{"compound": "gas-phase formation of RhHF5 and GeH3F from RhF6 and GeH4 via ligand exchange", "method": "ωB97X-D3(BJ)", "remark": "a species has a lower, rearranged form", "r_Rh–H (new bond in product 1) [Å]": 1.55, "Mayer's bond order for the new rhodium-hydrogen bond in the first-listed product": 0.82, "Hirshfeld charge of Rh in the first product [e]": 0.92}
{"compound": "gas-phase formation of RhH3 and SiH3Cl from RhH2Cl and SiH4 via ligand exchange", "method": "ωB97X-D3(BJ)", "r_Rh–H (new bond in product 1) [Å]": 1.51, "Mayer's bond order for the new rhodium-hydrogen bond in the first-listed product": 0.96, "Hirshfeld charge of Rh in the first product [e]": 0.23, "length of the newly formed Si–Cl bond in the second product [Å]": 2.05, "Mayer bond order (MBO) of the newly formed Si–Cl bond in the second product": 1.13, "q_Hirshfeld(Si) in product 2 [e]": 0.34}
{"compound": "the gas-phase ligand exchange RhH2F4 + BH3 → RhH3F3 + BH2F", "method": "ωB97X-D3(BJ)", "remark": "a species has a lower, rearranged form", "r_Rh–H (new bond in product 1) [Å]": 1.56, "Mayer's bond order for the new rhodium-hydrogen bond in the first-listed product": 0.78, "Hirshfeld charge of Rh in the first product [e]": 0.69}
{"compound": "gas-phase ligand exchange Rh(hfac)(CO)2 + BH3 → RhH(CO)2 + BH2OC(CF3)(CHC(CF3)(O))", "system": "hfac: hexafluoroacetylacetonate", "method": "ωB97X-D3(BJ)", "r_Rh–H (new bond in product 1) [Å]": 1.52, "Mayer's bond order for the new rhodium-hydrogen bond in the first-listed product": 0.92, "Hirshfeld charge of Rh in the first product [e]": 0.08, "length of the newly formed B–O bond in the second product [Å]": 1.55, "Mayer bond order (MBO) of the newly formed B–O bond in the second product": 1.52, "q_Hirshfeld(B) in product 2 [e]": 0.09}
{"compound": "the gas-phase ligand exchange Rh(hfac)(CO)2 + AlH(CH3)2 → RhH(CO)2 + Al(hfac)(CH3)2", "system": "hfac: hexafluoroacetylacetonate", "method": "ωB97X-D3(BJ)", "r_Rh–H (new bond in product 1) [Å]": 1.52, "Mayer's bond order for the new rhodium-hydrogen bond in the first-listed product": 0.92, "Hirshfeld charge of Rh in the first product [e]": 0.08, "length of the newly formed Al–O bond in the second product [Å]": 1.88, "Mayer bond order (MBO) of the newly formed Al–O bond in the second product": 1.23, "q_Hirshfeld(Al) in product 2 [e]": 0.52}